Calculated properties

* Mg2La3AlO8 in Amm2: DFT (PBEsol) mean atomic volume 12.7 Å³/atom
* BP in P6_3/mmc: rev-vdW-DF2 CBM effective mass 0.50 m_0 [lab value: BP (zincblende, F-43m): electron mass = 0.67 m_e (300 K)]